## Mo(110) with 0.9×10¹⁴ cm⁻² F adsorbed on the terrace, etch step *MoF3 + *F → MoF4(g) (the Mo is an adatom, and takes F from the terrace), in-plane supercell area: 1.12 nm2
transition-state theory on r2SCAN+rVV10 results
remark: not checked against measurements; a structure isn't fully relaxed; the path was followed in a higher electronic state; the products lie above the transition state
log10 k for crossing the barrier at 25 °C (k in s⁻¹): 4.7
log10 k for crossing the barrier at 250 °C (k in s⁻¹): 8.1
log10 k for crossing the barrier at 600 °C (k in s⁻¹): 9.9

## amorphous Si2N2O with 1.7 NH2, 3.4 OH and 3.4 NH per nm², surface Si atom (bonded to O and 3 N; 2.1 Å below the surface's top heavy atom)
r2SCAN+rVV10 results
remark: one small patch, and a learned potential made the glass; the surface is metastable, as it has a lower form
length of the Si–O bond: 1.63 Å
Si-N bond length (min): 1.70 Å
d_max(Si–N): 1.77 Å

## YAG (Al5O12Y3), Mg atom occupying an Al lattice site (Mg_Al), lattice site of multiplicity 16 and Wyckoff letter a, bonded to 6 O, bond lengths averaging 1.92 Å
HSE06 results
shortest Mg–O bond length, q = +1: 1.93 Å
Mg displacement from the ideal lattice site, charge state +1: 0.26 Å

## amorphous SiO2 with 4.1 OH groups per square nanometer, reaction O-Si(nPr)Cl2* + H2O → O-Si(nPr)Cl(OH)* + HCl (co-reactant's ligand exchange; following O-H* + Si(nPr)Cl3 → O-Si(nPr)Cl2* + HCl; the grafted Si is bonded to one O of the surface), 1.45 nm² simulation cell
ωB97M-V//r2SCAN+rVV10 results
remark: r2SCAN+rVV10 missed its lab check on barriers; a lower path may exist; one patch of a glass that a learned potential made
E_a (relative to the adsorbed state): 0.83 eV
E_TS relative to separated reactants: 0.31 eV
barrier for the back reaction of the adsorbed products: 0.66 eV

## underdense amorphous InGaZnO4 of density 5.53 g/cm³, In atom (bonded to 4 O at 2.02 to 2.07 Å), defect-free, melt-quenched sample 8
HSE06 on r2SCAN geometries results
remark: such values missed their lab check, which had only other elements; a learned potential made the glass
C_Q(¹¹⁵In): 146 MHz

## SiCl2F* ⟶ SiCl2* + F* dissociation on the mixed Ru/Si-terminated (110) facet of RuSi (CsCl type)
harmonic transition-state theory on r2SCAN+rVV10//rev-vdW-DF2 results
remark: the same calculation in rev-vdW-DF2 missed its lab check on barriers
log10 k_fwd (s⁻¹) at 200 °C: -0.6
log10 k_fwd (s⁻¹) at 300 °C: 1.7
log10 k_fwd (s⁻¹) at 400 °C: 3.3
log10 of the reverse rate constant in s⁻¹ at 300 °C, per site at unit coverages: 8.8

## bare TiN(100), reaction [C2H3O2]* + Hf(NMe2)4 → NMe2* + [C2H3O2]Hf(NMe2)3* (Hf(NMe2)4 = tetrakis(dimethylamido)hafnium) at a full inhibitor layer of acetic acid (bound by AcOH → C2H3O2* + ½ H2; 5.6 per nm²), 1.78 nm² cell, gas at 10 Pa
transition-state theory on optB88-vdW//r2SCAN+rVV10 results
remark: not checked against measurements; from a constrained structure, not a true saddle; its electronic state is in doubt; with estimated vibrations
decadic logarithm of the rate coefficient in s⁻¹ for reaction out of the adsorbed state at 250 °C: -23.9

## ferroelectric orthorhombic O2Zr, Cu atom occupying a Zr lattice site (Cu_Zr)
r2SCAN results
Bader charge of the Cu atom in charge state +4: 1.39 e
Bader charge of the Cu atom in charge state +3: 1.36 e
Bader charge of the Cu atom in charge state +1: 1.44 e
Bader charge of the Cu atom in charge state -1: 1.45 e
Bader charge of the Cu atom in charge state -2: 1.24 e
Bader charge of the Cu atom in charge state -3: 0.76 e

## gas-phase dissociative ionization e⁻ + Si(OtBu) → Si + OtBu⁺ (rearranged) + 2 e⁻
B2GP-PLYP-D3(BJ)//ωB97X-D3(BJ) results
remark: not checked against measurements
thermodynamic threshold energy at 0 K: 10.45 eV

## aqueous-phase acidic hydrolysis of the silicon–nitrogen bond by H3O⁺ in silicon nitride modeled as the Si(OH)3-NH2 cluster, 6 additional explicit water molecules, 1 M etchant, associative mechanism
LC-ωPBE-D3(BJ)/SMD//B3LYP-D4 results
remark: this method missed its lab check; ωB97M-V's Si-N barriers are far below those from measured etch rates
ΔG‡(25 °C, largest rise from reactants or any earlier minimum): 30.5 kJ/mol
per-bond log10 TST rate (rate in s⁻¹) for 1 M etchant at T = 25 °C: 7.4

## gaseous MoCl2(OMe)⁻, quintet, anion of: dichloro(methoxo)molybdenum
ωB97X-D3(BJ) results
Mo(center)–Cl(ligand) distance: 2.416 Å
Mo–O separation: 1.968 Å
Cl–Mo–Cl valence angle: 147 degrees
smallest chlorine–molybdenum–oxygen angle: 96 degrees
largest chlorine–molybdenum–oxygen bond angle: 117 degrees

## gas-phase dissociative electron attachment e⁻ + ZrMeCl3 → ZrCl3⁻ + CH3
PBE0-D3(BJ)//ωB97X-D3(BJ) results
remark: not checked against measurements; a ground state's spin is unsure
thermodynamic threshold energy at 0 K: 1.66 eV

## Ir/Ir via interface, fcc (111) on both sides, with 6.9 N atoms/nm² at the interface, aligned leads with parallel close-packed rows, layers given bottom to top
PBEsol + Landauer transport results
remark: the same calculation in r2SCAN missed its lab check on sharp joins of pure metals; an idealized interface
Sharvin-corrected specific resistance: 0.611 fΩ m²
⟨R⟩, average electron reflection probability: 53.7 %
areal Landauer conductance: 0.8779 ×10¹⁵ S/m²

## isolated system of one neutral scandium atom and one neutral iron atom, different orbitals for different spins, lowest state found
scalar-relativistic r2SCAN results
remark: spin-contaminated, so the true ground state's may differ
number of unpaired electrons (n_α − n_β) at r = 0.5 Å: 1
number of unpaired electrons (n_α − n_β) at r = 1.6 Å: 1
number of unpaired electrons (n_α − n_β) at r = 1.8 Å: 1

## gas-phase dissociative ionization e⁻ + n-C3F7OCF=CF2 → CF2CFOCF2CF2 + CF3⁺ + 2 e⁻, parent molecule: perfluoro(propyl vinyl ether)
B2GP-PLYP-D3(BJ)//ωB97X-D3(BJ) results
remark: this method's mean absolute error is over its lab check's limit
thermodynamic threshold energy at 0 K: 12.86 eV

## gaseous Y(C8H17N2)3 (C8H17N2 has SMILES CC[N-]C(C)=NC(C)(C)C), from the crystal with space group P21/c, 4 formula units per primitive cell, hypothetical packing copied from the Gd analogue
rev-vdW-DF2 results
permanent electric dipole moment (μ): 0.46 D
mean Y–N bond distance: 2.372 Å

## hexagonal La2O3 (space group P-3m1), Sc on La's site
r2SCAN with HSE06 band edges results
remark: a further charge may be stable
lowest value of q among the stable charge states: -1 e

## In3Ni2 (space group P-3m1), after r2SCAN structural relaxation
r2SCAN results
specific Sharvin conductance, (0001) plane: 0.429 ×10¹⁵ S/m²
specific Sharvin conductance, (10-10) plane: 0.551 ×10¹⁵ S/m²
specific Sharvin conductance, (11-20) plane: 0.539 ×10¹⁵ S/m²
specific Sharvin conductance, (10-11) plane: 0.524 ×10¹⁵ S/m²

## HfO2 (space group Pca21), N on O's site next to interstitial H, charge -2, at a 4-fold site of O, C1 symmetry, local vibrational mode: the 2nd highest of 3
PBEsol at r2SCAN's lattice results
mode frequency (harmonic): 1253 cm⁻¹

## the reaction WO2Cl2* + AlH3* → AlH3Cl* + WO2Cl* on W(110)
harmonic transition-state theory on r2SCAN+rVV10//rev-vdW-DF2 results
remark: the same calculation in rev-vdW-DF2 missed its lab check on barriers; a pose with a barely broken bond is lower
log10 of the site-normalized forward rate constant in s⁻¹ at unit coverages, 200 °C: -0.1
log10 of the site-normalized forward rate constant in s⁻¹ at unit coverages, 300 °C: 2.1
log10 of the site-normalized forward rate constant in s⁻¹ at unit coverages, 400 °C: 3.6

## Si–N bond-breaking reaction of Si(NH2)3-NH2 (a cluster representing silicon nitride) with HF and HCl in water, associative mechanism, 3 additional explicit waters, preformed etchant complex at 1 mol/L
DLPNO-CCSD(T)/CBS//B3LYP-D4 plus ωB97M-V/SMD solvation results
remark: this method missed its lab check; ωB97M-V's Si-N barriers are far below those from measured etch rates
ΔG‡(25 °C, largest rise from reactants or any earlier minimum): 43.2 kJ/mol
decadic logarithm of the Eyring–Polanyi rate per bond in s⁻¹ at 25 °C with the pre-formed etchant complex at 1 mol dm⁻³: 5.2

## β-N4Si3, N self-interstitial (N_i), charge 0, spin 1/2, about Cs symmetry, nucleus: N with 1 N at 1.31 Å and 2 Si at 1.68 to 1.83 Å, part of the defect and with the most spin
HSE06 results
isotropic hyperfine parameter A_iso of ¹⁴N: 13.8 MHz
¹⁴N dipolar HFCC A_dip (A∥ = A_iso + 2A_dip): 24.1 MHz
¹⁴N quadrupole coupling constant e²qQ/h: -3.70 MHz
η: 0.72
atomic spin population (Voronoi partitioning): 0.459 electrons
net s-electron spin within the atom's projector augmented-wave sphere: 0.010 electrons

## SiCl2I2 adsorbed on Si-terminated CoSi2(111)
detailed balance with unit sticking on rev-vdW-DF2 results
remark: this method missed its lab check on binding energies
log10(k_d/s⁻¹) for desorption at 200 °C: 11.8
log10(k_d/s⁻¹) for desorption at 300 °C: 12.7
log10(k_d/s⁻¹) for desorption at 400 °C: 13.3

## isolated system of one neutral silicon atom and one neutral antimony atom, lowest-energy electronic solution found, vs. two non-interacting atoms
scalar-relativistic PBE0 results
remark: not checked against measurements
interaction energy ΔE_int at 2.2 Å: -2.578 eV